First-principles data

Σ25 (534)[11-2] symmetric tilt grain boundary in CsCl-type RhAl
functional: RPBE
remark: not checked against measurements
W_sep: 2.56 J m⁻²

(21-31) twin boundary of hexagonal close-packed Re
functional: r2SCAN
remark: not checked against measurements
W_sep: 5.43 J m⁻²

Σ13[-111](431) symmetrical tilt grain boundary in FCC rhodium
functional: RPBE
remark: not checked against measurements; the work of separation may be too high
W_sep: 2.93 J m⁻²

Σ7 (321) twin boundary in B20 CoSi
functional: PBEsol
remark: not checked against measurements
W_sep: 3.86 J m⁻²